First-principles data

TiN(111), with a full layer of NH in the places of the next N, N atom (in C4H13N2Si; bonded to 2 C and Si; accepting an H bond from N; one of 2 alike) of the adsorbed product of the step N-H* + SiH(NMe2)3 → N-SiH(NMe2)2* + HNMe2, coverage 1.08 per nm²; PBEsol ΔSCF on r²SCAN+rVV10 geometries (remark: its lab check passed, but had no case like this; an idealized termination; the product may have lower forms; the hole is probably overscreened in this small cell); core-level N 1s binding energy (from the Fermi level, calibrated to one measured line) 399.57 eV; core-level N 1s binding-energy shift (relative to the substrate's own line) 2.14 eV
GaN(10-10), with one NH2 on each top Ga and one H on each top N, N atom (in H3N2; bonded to 2 H and N; accepting an H bond from N, donating an H bond to N) of the adsorbed product of the step NH2* + N2H4 → NHNH2* + NH3, coverage 1.01 per nm²; PBEsol ΔSCF on r²SCAN+rVV10 geometries (remark: its lab check passed, but had no case like this; the product may have lower forms); core-level N 1s binding energy (from the vacuum level of the adsorbate-free surface, calibrated to one measured line) 403.81 eV; core-level N 1s binding-energy shift (relative to the substrate's own line) 2.58 eV
SiO$_2$(101) (α-cristobalite, single SiOH: 4.9 nm⁻²), N atom (in a molecule with no bond to the surface; bonded to 2 C and Zr; accepting an H bond from O; one of 3 alike) of intact adsorbed ZrCp(NMe2)3, adsorbate coverage of 0.61 per nm²; HSE06 ΔSCF on r²SCAN+rVV10 geometries (remark: its lab check passed, but had no case like this; at best metastable, as a reacted form is lower); core-level N 1s binding energy (from the vacuum level of the adsorbate-free surface, calibrated to one measured line) 403.64 eV
(2×2)-O/Ru(0001) (0.25 ML, hcp hollow), N atom (bonded to C and Mo, and to 2 Ru of the surface) of intact adsorbed Mo(NtBu)2(NMe2)2, adsorbate coverage of 0.57 per nm²; RPBE ΔSCF on r²SCAN+rVV10 geometries (remark: its lab check passed, but had no case like this); core-level N 1s binding energy (from the Fermi level, calibrated to one measured line) 397.51 eV
AlN(10-10), with one NH2 on each top Al and one H on each top N, N atom (in C3H10AlN2O; bonded to 2 H and N; accepting 2 H bonds from N) of the adsorbed product of the step N-AlMe(OiPr)* + N2H4 → N-Al(OiPr)(NHNH2)* + CH4 (earlier: AlMe2(OiPr) monomer binds at N-H and loses Me as CH4), coverage 1.08 per nm²; r²SCAN ΔSCF on r²SCAN+rVV10 geometries (remark: its lab check passed, but had no case like this; the product may have lower forms); core-level N 1s binding energy (from the vacuum level of the adsorbate-free surface, calibrated to one measured line) 404.40 eV; core-level N 1s binding-energy shift (relative to the substrate's own line) 3.54 eV; initial-state part of the N 1s shift (relative to the substrate's own line) 1.96 eV; final-state (screening) part of the N 1s shift (relative to the substrate's own line) 1.58 eV